Calculated properties

formula  symmetry  system  method  remark  result  measured
InAlPAs  P3m1  at 3 GPa  r2SCAN  -  theoretical bandgap energy 1.78 eV  -
tetragonal CuZn₂AlSe₄ (copper zinc aluminum selenide)  I4̄2m, #121  -  LDA  -  theoretical direct band gap 0.817 eV  -
Bi4Se3O4  Amm2  -  HSE12+SOC  -  theoretical direct band gap 1.075 eV  -
SrMg3O4  Cmmm  -  PBEsol  -  volume per atom 11.3 Å³/atom  -
monoclinic Pb₂Sn₂HgS₅ (lead tin mercury sulfide)  Cm, #8  +1.5% biaxial strain in the (010) plane, other dimensions held  r²SCAN+rVV10  -  E_strain 3.988 meV/atom; direction-averaged in-plane stress σip (positive for tension) 1.609 GPa  -
rhombohedral Sb₂Se₂Te  R3̄m, #166  -3% uniaxial strain along [11-20]  r²SCAN+D3(BJ)  -  E_strain 5.455 meV/atom; axial stress under uniaxial loading (tensile positive) -2.053 GPa  -
Sn2Ge3SiN8  R3m  -  PET-OMat-S (machine-learned potential)  -  volume per atom 11.1 Å³/atom  -
rhombohedral Ti₇TaC₄ (titanium tantalum carbide)  R3m, #160  -  r2SCAN  -  unit-cell parameter a 6.111 Å; unit-cell parameter c 14.93 Å; theoretical density 5.821 g cm⁻³; mean distance to the closest neighbouring atom 2.101 Å  -
TiCr5Ga2  P-4m2  -  HSE06  without LO-TO splitting  highest Γ-point phonon frequency 372 cm^-1  -
Ta4SiC2As  P-6m2  -  PBEsol  -  heat of formation -0.64 eV/atom  -
Ba3SrBi2In2S10  Cm  -  PBEsol  -  ⟨ε∞⟩ 7.327; directionally averaged long-wavelength refractive index 2.707  -
rhombohedral NaSbSe₂  R3̄m, #166  -1.5% biaxial strain in the (11-20) plane  HSE06  -  theoretical bandgap energy 1.04 eV  unstrained NaSbSe2 (Fm-3m): band gap = 1.3 eV (298 K, approximate)
8H-SiC  -  -1.5% uniaxial strain along [1-100]  GFN1-xTB (tight binding)  -  theoretical bandgap energy 2.04 eV  unstrained SiC (8H, P63mc): band gap = 2.86 eV (indirect, exciton gap)
tetragonal GeS₂  I4̄2d, #122  -1.2% biaxial strain in the (110) plane  rev-vdW-DF2  doubtful: it relaxed to a cell whose proportions differ from the given one's by over 8%  E_strain 1.166 meV/atom; direction-averaged in-plane stress σip (positive for tension) -0.671 GPa  -
Pt2NiPdSi2  P-4m2  -  PET-OMat-S (machine-learned potential)  -  largest normal-mode wavenumber at the simulation cell's Brillouin-zone center 451.0 cm^-1; ΔH_mix relative to PtNiSi (P4/nmm) and PtPdSi (P4/nmm) 16.13 meV/atom  -
orthorhombic Ga₃AlNAs₃  Pmm2, #25  -  GFN1-xTB (tight binding)  without LO-TO splitting  highest Γ-point phonon frequency 380 cm^-1  -